DFT results

With RPBE against the same mixture, we obtain for Mg3Cu2Sn3 (space group #44) (compare: mixture) a RPBE reaction energy for formation from the competing phases of 62 meV atom⁻¹.
With RPBE against the same mixture, we obtain for Co2AlGe2 (space group #164) (compare: mixture) a RPBE reaction energy for formation from the competing phases of 40 meV atom⁻¹.
With RPBE against the same mixture, we obtain for Hf2PdH2 (space group I4/mmm) (compare: mixture) a RPBE reaction energy for formation from the competing phases of 37 meV atom⁻¹.
Calculations on PbSnTe4 (space group P3m1) (compare: mixture) with RPBE against the same mixture yield a RPBE reaction energy for formation from the competing phases of 133 meV atom⁻¹.
With RPBE against the same mixture, we obtain for K4Cu2Te5 (space group #44) (compare: mixture) a RPBE reaction energy for formation from the competing phases of 30 meV atom⁻¹.